Calculated properties

La3Ir0.125Nb0.875O7 (space group Cmcm, no. 63), random alloy
functional: r²SCAN
average magnitude of the local Ir spin moment (atomic spheres): 0.81 μB

GdGa0.625Sc0.375O3 (space group Pnma, no. 62), random alloy
functional: r²SCAN
average magnitude of the local Gd spin moment (atomic spheres): 6.86 μB

V0.25Sn0.75O2 (space group P4_2/mnm, no. 136), random alloy
functional: r²SCAN+U
average magnitude of the local V spin moment (atomic spheres): 0.84 μB

V3Si0.25Sn0.75 (space group Pm-3n), random alloy
functional: r²SCAN
average magnitude of the local V spin moment (atomic spheres): 0.92 μB

YV0.75Al0.25O3 (space group Pnma, no. 62), random alloy
functional: r²SCAN+U
average magnitude of the local V spin moment (atomic spheres): 1.51 μB

V0.1Ti0.9O2 (space group Pnma), random alloy
functional: r²SCAN+U
average magnitude of the local V spin moment (atomic spheres): 0.75 μB

V0.25Mn0.75O2 (space group P4_2/mnm, no. 136), random alloy
functional: r²SCAN+U
average magnitude of the local Mn spin moment (atomic spheres): 2.55 μB
average magnitude of the local V spin moment (atomic spheres): 0.78 μB

Cd0.625Pd0.375Se (space group P63mc), random alloy
functional: r²SCAN+rVV10
remark: The cell didn't keep the structure that is given, since its atoms moved up to 1.2 Å from their sites, the atoms of one kind of site moved 0.47 Å together and it was strained by 12%, so its values are those of a distorted form
average magnitude of the local Pd spin moment (atomic spheres): 0.07 μB

CaMn0.25Ti0.75O3 (space group Pnma, no. 62), random alloy
functional: r²SCAN+U
average magnitude of the local Mn spin moment (atomic spheres): 2.57 μB

In0.625Mo0.375N (space group P63mc), random alloy
functional: r²SCAN
remark: The cell didn't keep the structure that is given, since its atoms moved up to 1.7 Å from their sites and it was strained by 5%, so its values are those of a distorted form
average magnitude of the local Mo spin moment (atomic spheres): 0.17 μB

Ni0.254Co0.746 (space group Fm-3m, no. 225), random alloy
functional: r²SCAN
average magnitude of the local Co spin moment (atomic spheres): 1.96 μB
average magnitude of the local Ni spin moment (atomic spheres): 0.74 μB

Gd0.125Y0.875NbO4 (space group C2/c, no. 15), random alloy
functional: r²SCAN
average magnitude of the local Gd spin moment (atomic spheres): 6.88 μB